Computed values

With GGA-PBEsol, we obtain for a neutral V_W center in Pt5W (Cmmm, orthorhombic) (36-atom cell, Pt-rich) a formation energy of 0.10 eV.
With r²SCAN, we obtain for a Hf_Zr center in TaZrC2 (R-3m, rhombohedral) (1 in 8) a lattice constant a of 3.234 Å, a lattice constant c of 31.74 Å, a mean distance from the doped site to its 6 nearest neighbours of 2.313 Å and a change in volume per atom of -0.275 %.
Calculations on TaIr (Pmma) with HSE12s yield a density of states within about 0.4 eV of the Fermi level of 0.639 states/eV per atom.
With HSE, we obtain for Sc3InSi4O14 (R-3m) (remark: doubtful: it includes the strain energy of another functional's geometry) an energy of mixing from In2Si2O7 and Sc2Si2O7 in the Fd-3m structure of 7.7 meV/atom.
Calculations on a Si_Ga center (site 1 of 3) in AlGa3In4Sb8 (Pm, monoclinic) (1 in 6) with GGA-PBEsol (remark: doubtful) yield a substitution energy of 1.07 eV.
Calculations on a neutral V_F center in CuSbF6 (Fm-3m, cubic) (32-atom cell, from the pure elements) with GGA-PBEsol yield a formation energy of 2.56 eV.
Calculations on SnMg2Ge2O8 (C2/m, monoclinic) with GGA-PBEsol yield a volume of 11.0 Å³ per atom.
Calculations on an As_Se center (site 2 of 2) in Zn8S5Se3 (Pmm2, orthorhombic) (1 in 6) with r²SCAN yield a lattice constant a of 3.855 Å, a lattice constant b of 15.60 Å, a lattice constant c of 5.500 Å, a mean distance from the doped site to its 4 nearest neighbours of 2.392 Å and a change in volume per atom of -0.175 %.
With GGA-PBEsol, we obtain for LaRuSbO6 (P312) a largest spin moment on one atom of 1.231 μB.
With vdW-DF3-opt1, we obtain for VHfGe (100) (P4/nmm, tetragonal) (7.3 Å film) (remark: doubtful: it includes the strain energy of another functional's geometry) a surface energy of 2.66 J/m².
Calculations on C15 Cr2Hf with WC yield a density of states within about 0.4 eV of the Fermi level of 0.736 states/eV per atom.
Calculations on ZnIrCrTi (F-43m, cubic) with TM yield a net magnetic moment of 0.74 μB per atom.
Calculations on AlTi8Sb2 (C2/m, monoclinic) with MS-PBEl yield a density of states within about 0.4 eV of the Fermi level of 1.016 states/eV per atom.
Calculations on Cs substituting for Ba in Ba4SrB3N6 (Im-3m) (1 in 8) with r²SCAN yield a lattice constant a of 8.045 Å, a mean distance from the doped site to its 6 nearest neighbours of 3.112 Å and a change in volume per atom of 1.521 %.
Calculations on C49 TiSi2 (110) (17.0 Å film) with rev-vdW-DF2 yield a work function of 3.62 eV. When TiSi2 (Fddd) is measured, the work function is 3.95 eV.
With HSE, we obtain for NiCoFe10 (P-1, triclinic) a theoretical band gap of 0.00 eV.
Calculations on Sn substituting for Al (site 4 of 4) in WMoCuAl9 (P312) (1 in 27) with HSE yield a density of states within about 0.4 eV of the Fermi level of 0.379 states/eV per atom.
Calculations on a Nb_Zr center in TiZrBa2O6 (P4mm, tetragonal) (1 in 4) with HSE (remark: doubtful) yield a net spin moment of the cell of 0.250 μB and a largest spin moment on one atom of 0.082 μB.
With r²SCAN, we obtain for the (010) surface of TiTa (Cmmm) (8.0 Å film) a density of states within about 0.2 eV of the Fermi level of 1.430 states/eV per atom.
Calculations on a Bi_Te center in a sheet of TeSe2 (1 in 12) with WC (remark: doubtful: the cells may differ in a second way, such as a distortion that only some of them made, so their differences needn't come from the stated change) yield a theoretical widest gap near the Fermi level of 0.659 eV and a theoretical gap between filled and empty levels of 0.659 eV.
With AM05, we obtain for Hf substituting for Sr in scheelite-type SrMoO4 (I41/a) (1 in 4) (remark: doubtful: the moment doesn't fit the electron count, so bands are partly filled on this k-mesh) a net spin moment of the cell of 0.919 μB and a largest spin moment on one atom of 0.480 μB.
With HSE12s, we obtain for VNbTi (110) (P4/nmm, tetragonal) (6.7 Å film) a density of states within about 0.2 eV of the Fermi level of 0.946 states/eV per atom.
With r²SCAN, we obtain for a Cd_Cu center in Zn3CuPt (C2/c, monoclinic) (1 in 6) a lattice constant a of 4.567 Å, a lattice constant b of 13.74 Å, a lattice constant c of 4.561 Å, a mean distance from the doped site to its 12 nearest neighbours of 2.773 Å and a change in volume per atom of 2.280 %.
With r²SCAN, we obtain for a Ti_Sn center in α-Sn (1 in 32) a lattice constant a of 6.555 Å, a mean distance from the doped site to its 4 nearest neighbours of 2.760 Å and a change in volume per atom of -0.536 %.
With GGA-PBEsol, we obtain for a Sn_Ge center in PdPt2Ge (Fmmm, orthorhombic) (1 in 8) a substitution energy of 0.02 eV.
With GGA-PBEsol, we obtain for a neutral V_Zr center in Pd9Zr2Mg (P4/mmm, tetragonal) (24-atom cell) a density of states within about 0.4 eV of the Fermi level of 0.807 states/eV per atom.
With r²SCAN, we obtain for Pd2PtY3Mg3 (10-10) (P-62m, hexagonal) (19.0 Å film) a mean distance to the nearest neighbour of 2.823 Å, a distance between the film's outermost nuclei of 17.62 Å and a shortest distance between two atoms of 2.682 Å.
With HSE, we obtain for Ga3Sc2YN6 (C2/m, monoclinic) a theoretical widest gap near the Fermi level of 2.591 eV and a theoretical gap between filled and empty levels of 2.591 eV.
With PET-OMAD-S (machine-learned potential), we obtain for a Ba_K center in K2CN2 (C2/m, monoclinic) (1 in 14) a substitution energy of -1.16 eV.
Calculations on Fe2Si (P-3m1) with PBEsol+SOC yield a density of states within about 0.2 eV of the Fermi level of 0.586 states/eV per atom, a largest spin moment on one atom of 2.521 μB and a largest orbital moment on one atom, in size of 0.044 μB.
Calculations on NiPt2Y3 (101) (P4/mmm, tetragonal) (13.0 Å film) with r²SCAN yield a mean distance to the nearest neighbour of 2.770 Å, a distance between the film's outermost nuclei of 12.32 Å and a shortest distance between two atoms of 2.493 Å.
Calculations on Sr2Mg2GaSn (Pmc21) with GGA-PBEsol yield a density of states within about 0.4 eV of the Fermi level of 0.497 states/eV per atom and an energy of mixing from SrMgSn and SrMgGa in the Pnma structure of 6.960 meV/atom.